Calculated properties

| Compound | Case | Theory | Remark | Isotropic ⁶⁹Ga hyperfine coupling a [MHz] | Axial ⁶⁹Ga hyperfine coupling b (A∥ = a + 2b) [MHz] |
|---|---|---|---|---|---|
| wurtzite gallium(III) nitride | complex of cadmium on the gallium site and cadmium on the gallium site, charge -1, spin 1/2, about Cs symmetry, nucleus: Ga with 4 N at 1.92 to 1.96 Å, 5.04 Å from the atom with the most spin, mean of 2 alike | r2SCAN on HSE06 geometries | the isotropic part lacks core polarization; in a test radical the isotropic part was over 25% off the all-electron value | -13.9 | 1.12 |